Calculated properties

crystal  system  method  remark  reaction threshold energy from thermochemistry at 0 K [eV]
the gas-phase dissociative electron attachment e⁻ + AlHCl2 → AlHCl⁻ + Cl  -  CCSD(T)//ωB97X-D3(BJ)  not checked against measurements  3.45
gas-phase dissociative electron attachment e⁻ + GaMe2(OH) → GaMe(OH)⁻ + CH3  -  B2GP-PLYP-D3(BJ)//ωB97X-D3(BJ)  not checked against measurements  1.83
gas-phase dissociative ionization e⁻ + ZrF4(py) → ZrF4⁺ + pyridine + 2 e⁻  py: pyridine  ωB97M-V//ωB97X-D3(BJ)  not checked against measurements  14.87
gas-phase DEA reaction TiCl$_2$(NH$_2$)$_2$ + e⁻ → TiCl(NH$_2$)$_2$⁻ + Cl  -  r2SCAN-D4//ωB97X-D3(BJ)  not checked against measurements; a ground state's spin is unsure  4.08
the gas-phase dissociative electron attachment e⁻ + SnH3(NHMe) → SnH3⁻ + NHMe  -  ωB97M-V//ωB97X-D3(BJ)  not checked against measurements  0.93
the gas-phase dissociative ionization e⁻ + HfCl4(NHMe2) → HfCl4 + HNMe2⁺ + 2 e⁻  -  ωB97M-V//ωB97X-D3(BJ)  not checked against measurements  9.35
gas-phase ion-pair formation e⁻ + InCl2(NMe3) → InCl2⁻ + NMe3⁺ + e⁻  -  B2GP-PLYP-D3(BJ)//ωB97X-D3(BJ)  not checked against measurements  5.56
gas-phase dissociative ionization e⁻ + SnMe(CF3) → Sn(CF3)⁺ + CH3 + 2 e⁻  -  PBE0-D3(BJ)//ωB97X-D3(BJ)  not checked against measurements  10.07
gas-phase dissociative electron attachment e⁻ + W(O)Me2 → W(O)Me⁻ + CH3  -  B2GP-PLYP-D3(BJ)//ωB97X-D3(BJ)  not checked against measurements; a ground state's spin is unsure  1.96
the gas-phase ion-pair formation e⁻ + BH2I → BHI⁺ + H⁻ + e⁻  -  B2GP-PLYP-D3(BJ)//ωB97X-D3(BJ)  not checked against measurements  11.06
gas-phase dissociative ionization e⁻ + InCl(OtBu) → In(OtBu) + Cl⁺ + 2 e⁻  -  PBE0-D3(BJ)//ωB97X-D3(BJ)  not checked against measurements  15.11
the gas-phase ion-pair formation e⁻ + NBr → N⁺ + Br⁻ + e⁻  -  CCSD(T)//ωB97X-D3(BJ)  not checked against measurements  13.26
the gas-phase dissociative ionization e⁻ + GaH(NEtMe) → Ga(NEtMe)⁺ + H + 2 e⁻  -  CCSD(T)//ωB97X-D3(BJ)  not checked against measurements  8.74
gas-phase dissociative electron attachment e⁻ + TeH(OSiMe3) → Te(OSiMe3)⁻ + H  -  ωB97M-V//ωB97X-D3(BJ)  not checked against measurements  0.56
dissociative ionization of gaseous WHCl into WCl + H⁺ + 2 e⁻ by electron impact  -  B2GP-PLYP-D3(BJ)//ωB97X-D3(BJ)  not checked against measurements  16.54
dissociative ionization of gaseous AsH$_2$(NCO) into AsH(NCO) + H⁺ + 2 e⁻ by electron impact  -  ωB97M-V//ωB97X-D3(BJ)  not checked against measurements  16.36